According to HSE06 hybrid DFT, a slab model of the (010) surface of Co$_{2}$Pt$_{2}$NiAl (about 7 Å thick (on the ordered crystal's own axes), with Cu for the outermost Al) has a calculated VBM–CBM gap of 0.00 eV.
According to DFT (PBEsol), the HfCoSi (010) surface (Pnma, no. 62) (3.8 Å film) has a calculated VBM–CBM gap of 0.00 eV.
At the HSE06 hybrid DFT level, the Pb$_{4}$CdS$_{5}$ (100) surface (Immm, no. 71) (6.1 Å film) shows a calculated VBM–CBM gap of 0.00 eV.
At the LAK level, Sn$_{2}$PtS$_{6}$ (C2/m, no. 12) shows a calculated VBM–CBM gap of 2.02 eV.
At the r2SCAN meta-GGA level, the TlCdSb (010) surface (Pnma, no. 62) (4.9 Å film) shows a calculated VBM–CBM gap of 0.52 eV.
According to BEEF-vdW, the MoPtNi$_{2}$ (100) surface (I$\bar{4}$m2, no. 119) (7.3 Å film) has a calculated VBM–CBM gap of 0.00 eV.
At the HSE06 hybrid DFT level, the Ru$_{3}$CuAl$_{8}$ (010) surface (Immm, no. 71) (12.5 Å film) shows a calculated VBM–CBM gap of 0.00 eV.
At the TASK level, the WCrB (100) surface (Immm, no. 71) (9.1 Å film) shows a calculated VBM–CBM gap of 0.00 eV.